Simulation summary

ScNi₄As₂ (space group P4₂/mnm) / PBEsol+DMFT at 600 K with a fixed double counting, paramagnetic / DMFT bandgap E_g in the PM phase 0.0 eV / effective mass enhancement from dynamical mean-field theory 1.37 / linear specific-heat coefficient γ (DMFT, per f.u.) 12.3 mJ/(mol K²) / maximum DMFT instantaneous local moment √⟨m_z²⟩ 0.99 μ_B / maximum persistent local magnetic moment along one axis in the paramagnetic state (DMFT) 0.09 μ_B
NbFeSi (space group Pnma) / PBEsol+DMFT at 600 K with a fixed double counting, paramagnetic / DMFT bandgap E_g in the PM phase 0.0 eV / effective mass enhancement from dynamical mean-field theory 2.46 / linear specific-heat coefficient γ (DMFT, per f.u.) 27.5 mJ/(mol K²) / maximum DMFT instantaneous local moment √⟨m_z²⟩ 1.97 μ_B / long-time μ_loc (DMFT) 1.07 μ_B
HfNbInC (space group P6₃mc), double counting: fixed, bands: r2scan, kelvin: 600 / r²SCAN+DMFT at 600 K with a fixed double counting, paramagnetic / DMFT bandgap E_g in the PM phase 0.0 eV / effective mass enhancement from dynamical mean-field theory 1.05 / linear specific-heat coefficient γ (DMFT, per f.u.) 2.7 mJ/(mol K²) / maximum persistent local magnetic moment along one axis in the paramagnetic state (DMFT) 0.08 μ_B / maximum DMFT instantaneous local moment √⟨m_z²⟩ 1.69 μ_B
Mn₂Fe₅Al (space group P4/mmm), double counting: fixed, bands: pbesol, kelvin: 300 / PBEsol+DMFT at 300 K with a fixed double counting, paramagnetic / DMFT bandgap E_g in the PM phase 0.0 eV / maximum persistent local magnetic moment along one axis in the paramagnetic state (DMFT) 2.82 μ_B / maximum DMFT instantaneous local moment √⟨m_z²⟩ 3.16 μ_B
Ti₂CN (space group R3̄m) / r²SCAN+DMFT at 600 K with a fixed double counting, paramagnetic / DMFT bandgap E_g in the PM phase 0.0 eV / effective mass enhancement from dynamical mean-field theory 1.10 / linear specific-heat coefficient γ (DMFT, per f.u.) 3.4 mJ/(mol K²) / maximum DMFT instantaneous local moment √⟨m_z²⟩ 1.46 μ_B / maximum persistent local magnetic moment along one axis in the paramagnetic state (DMFT) 0.10 μ_B
Fe₂ReAl (space group P4/mmm) / PBEsol+DMFT at 600 K with a fixed double counting, paramagnetic / DMFT bandgap E_g in the PM phase 0.0 eV / effective mass enhancement from dynamical mean-field theory 2.61 / linear specific-heat coefficient γ (DMFT, per f.u.) 41.5 mJ/(mol K²) / maximum DMFT instantaneous local moment √⟨m_z²⟩ 1.95 μ_B / maximum persistent local magnetic moment along one axis in the paramagnetic state (DMFT) 1.00 μ_B
HfMnGe (space group Pnma), double counting: fixed, bands: r2scan, kelvin: 600 / r²SCAN+DMFT at 600 K with a fixed double counting, paramagnetic / DMFT bandgap E_g in the PM phase 0.0 eV / long-time μ_loc (DMFT) 2.08 μ_B / maximum DMFT instantaneous local moment √⟨m_z²⟩ 2.74 μ_B
Mg₃MnNi₂ (space group Fd3̄m) / PBEsol+DMFT at 600 K with a fixed double counting, paramagnetic / DMFT bandgap E_g in the PM phase 0.0 eV / maximum DMFT instantaneous local moment √⟨m_z²⟩ 3.37 μ_B / maximum persistent local magnetic moment along one axis in the paramagnetic state (DMFT) 3.16 μ_B